Computed values

Formula, Symmetry, experimental value, Functional, Result
FeAuO, Cm, -, r2SCAN, shear modulus of elasticity 17.2 GPa; modulus of elasticity in tension 47.0 GPa; negative ratio of transverse to axial strain 0.37; density 10.5 g/cm³; bulk modulus (K) 55.6 GPa; universal anisotropy 1.4
monoclinic Ce2AlVO6, "P21/c, No. 14", -, r2SCAN+U, VB effective density of states at 300 K 4.4e+20 cm⁻³; valence-band separation Ev1 − Ev2 within the VBM spin channel 0.00 eV; energy offset to the valence-band maximum of the other spin channel 2.66 eV
orthorhombic Nb5As3, "Pnma, No. 62", -, r2SCAN, elastic stiffness constant C11 306 GPa; elastic stiffness constant C12 135 GPa; elastic stiffness constant C13 137 GPa; elastic stiffness constant C22 273 GPa; elastic stiffness constant C23 128 GPa; elastic stiffness constant C33 308 GPa
K3AgMn2Cl8, P-3m1, -, r2SCAN+U+rVV10, average net Bader charge per K atom 0.89 e; average net Bader charge per Ag atom 0.64 e; average net Bader charge per Mn atom 1.39 e; average net Bader charge per Cl atom -0.76 e
SrAgIn4, Cmcm, -, r2SCAN, average net Bader charge per Sr atom 1.35 e; average net Bader charge per Ag atom -0.68 e; average net Bader charge per In atom -0.17 e
monoclinic YbAu2In4, "P21/m, No. 11", -, r2SCAN, L* (CIELAB colour) 85; CIELAB red-green coordinate a* -1; colour coordinate b* 0.00; C* (CIELAB color) 1
triclinic C12H17NOZn, "P-1, No. 2", -, r2SCAN+rVV10, hole effective mass at 8° from the b axis 4.5 m0; effective hole mass 20° away from the [1−11] direction 15 m0; effective hole mass 14° away from the [10−1] direction 32 m0
Ti4Ta2Nb5, P-1, -, r2SCAN, bare plasma frequency ωpl 3.99 eV; square root of the mean-square Fermi velocity 2.71 ×10⁵ m/s; ρ·λ 9.24 ×10⁻¹⁶ Ω m²; minimum plasma frequency 3.77 eV; highest plasma frequency ωp in any direction 4.28 eV; ρλ product along the best axis 8.17 ×10⁻¹⁶ Ω m²
tetragonal LaAg2As2, "I4/mmm, No. 139", -, r2SCAN, La 5d electron count per atom (filled states) 2.0; La 4f electron count per atom (filled states) 0.2; mean energy of the filled lanthanum 4f states measured from the Fermi level -1.51 eV; Ag 4d electron count per atom (filled states) 9.8; mean energy of the filled silver 4d states measured from the Fermi level -4.94 eV; As 4s electron count per atom (filled states) 1.7
orthorhombic TiGeTe3, "Pnma, No. 62", -, r2SCAN+rVV10, average net Bader charge per Ti atom 1.50 e; average net Bader charge per Ge atom 0.42 e; average net Bader charge per Te atom -0.64 e
orthorhombic Cs2HPO3, "Pnma, No. 62", -, r2SCAN shifted to the HSE06 gap, refractive index n along [100] at λ = 589 nm 1.62; refractive index at 589 nm for light polarized along b 1.61; refractive index nc at 589 nm 1.61
orthorhombic HfGe, "Cmcm, No. 63", -, r2SCAN, optical reflectivity R at 450 nm 46 %; optical reflectivity R at 550 nm 51 %; optical reflectivity R at 633 nm 51 %; optical reflectivity R at 650 nm 51 %
monoclinic InB5O8(OH)2, "C2, No. 5", -, r2SCAN, avg. Bader vol. (In) 11.2 Å³; avg. Bader vol. (H) 1.2 Å³; avg. Bader vol. (B) 1.2 Å³; avg. Bader vol. (O) 12.4 Å³
cubic Mg2FeH6 (magnesium iron hydride), "Fm-3m, No. 225", -, r2SCAN+SOC, valence-band spin splitting 0.00 meV; valence-band spin-splitting coefficient α 0.00 eV Å; spin splitting ΔCB 0.00 meV; spin-splitting strength α in the conduction band 0.00 eV Å
tetragonal MgNiRh4Ga2, "P4/mmm, No. 123", -, r2SCAN, absorptive part of the interband relative permittivity at 3 eV 14; absorptive part of the interband relative permittivity at 5 eV 5.1
K3In3RhO8, R-3m, -, HSE06, computed lowest direct bandgap 1.60 eV
Y5Ir4Zn, P4/mmm, -, r2SCAN, "volume dependence of the magnetic moment, ∂ln m/∂ln V 1.73; bulk modulus (K) 115 GPa"
orthorhombic ZnBeSe2, "Pmc21, No. 26", -, r2SCAN, CBM effective mass 0.26 m0
Ba2OTe, Cmcm, -, r2SCAN+rVV10, elastic stiffness constant C11 77.7 GPa; elastic stiffness constant C12 39.9 GPa; elastic stiffness constant C13 19.5 GPa; elastic stiffness constant C22 62.1 GPa; elastic stiffness constant C23 20.6 GPa; elastic stiffness constant C33 55.7 GPa
tetragonal MgZnGa5, "P4/mmm, No. 123", -, r2SCAN, optical reflectivity R at 450 nm 86 %; optical reflectivity R at 550 nm 83 %; optical reflectivity R at 633 nm 83 %; optical reflectivity R at 650 nm 83 %
monoclinic CdInICl2, "P21/m, No. 11", -, r2SCAN+rVV10, effective hole mass along a direction tilted 15° from the normal to the a–b plane 0.95 m0; effective hole mass parallel to b 1.1 m0; mh* (15° from a) 2.9 m0
hexagonal CeIrSn, "P-62m, No. 189", -, r2SCAN, bulk modulus (K) 125 GPa
tetragonal Ta2Mo, "I4/mmm, No. 139", -, r2SCAN, bare plasma frequency ωpl 6.70 eV; square root of the mean-square Fermi velocity 5.59 ×10⁵ m/s; ρ·λ 6.93 ×10⁻¹⁶ Ω m²; minimum plasma frequency 5.05 eV; highest plasma frequency ωp in any direction 7.38 eV; ρλ product along the best axis 5.73 ×10⁻¹⁶ Ω m²
rhombohedral YPu3O8, "R-3m, No. 166", -, r2SCAN+U, average imaginary part of the interband relative permittivity (800–2500 nm) 2.5
rhombohedral Sb2TeSe2, "R-3m, No. 166", -, r2SCAN+rVV10, EFG tensor eigenvalue Vzz for Se -6.44 ×10²¹ V/m²; η of the EFG at Se 0.00
RbKTe2, P-62m, -, r2SCAN+rVV10 shifted to the HSE06 gap, no(589 nm) 1.91; refractive index nc at 589 nm 2.85
monoclinic CsLiBeBr4, "P21/m, No. 11", -, r2SCAN+SOC, valence-band spin splitting 0.00 meV; valence-band spin-splitting coefficient α 0.00 eV Å; spin splitting ΔCB 0.00 meV; spin-splitting strength α in the conduction band 0.00 eV Å
Ag8SiSe6 argyrodite, "Pmn21, No. 31", "Ag8SiSe6 (β''): optical gap = 0.97 eV (295 K, absorption edge)", HSE06, computed band-gap energy 0.97 eV
La4IrZn, F-43m, -, r2SCAN, elastic stiffness constant C11 72.3 GPa; elastic stiffness constant C12 39.5 GPa; elastic stiffness constant C44 20.1 GPa
hexagonal HfPdGa, "P-62c, No. 190", -, r2SCAN, shear modulus of elasticity 73.0 GPa; modulus of elasticity in tension 190 GPa; negative ratio of transverse to axial strain 0.30; density 11.5 g/cm³; bulk modulus (K) 158 GPa; universal anisotropy 0.23
tetragonal SrRhGa3, "I4mm, No. 107", -, r2SCAN, ρλ figure of merit along the worst transport axis 16.7 ×10⁻¹⁶ Ω m²
orthorhombic LaCu5Si3, "Cmcm, No. 63", -, r2SCAN, V/N 15.2 Å^3/atom